First-principles data

[r2SCAN+rVV10//rev-vdW-DF2] reaction Si3H8* → SiH3SiH2* + SiH3* on Si-terminated IrSi(011) (axes b < a < c) precovered with 4.4 PF3 per nm², cell cross-section 1.57 nm^2 (remark: the same calculation in rev-vdW-DF2 missed its lab check on clean surfaces' barriers; the surface itself rearranges; a bond is so stretched that an adsorbate may be little more than its pieces; an adsorbed state may be short-lived; further bonds break past the saddle): transition-state energy relative to the separately adsorbed products = 2.97 eV
[TASK] Sb-substituted Si dangling-bond site (two Si and one O back-bonds) near the Al2O3/Si(001) interface, 0.6 Å from the bottom Al2O3/Si(001) interface (interface 2), on the Si side (remark: one site in one model; the same calculation in HSE06 missed its lab check): thermodynamic transition level ε(-1/-2) relative to the Si valence band maximum = 0.94 eV
[r2SCAN meta-GGA] HfB2 in P6/mmm, AlB2-type structure, in shear on (10-10) along [-12-10], other stresses relaxed: volume strain εV under 19.9% applied shear strain = 3.6 %, volume strain εV under 21% applied shear strain = 4.1 %, volume strain εV under 21.9% applied shear strain = 4.6 %, volume strain εV under 22.8% applied shear strain = 5.2 %, volume strain εV under 24.5% applied shear strain = 6.6 %
[r2SCAN meta-GGA] V2N in P-31m, interstitial B, most stable site, B next to 6 V and 1 N, host N displaced off the lattice sites: QTAIM atomic charge q(B) = -1.47 e, B Bader volume = 10.5 Å^3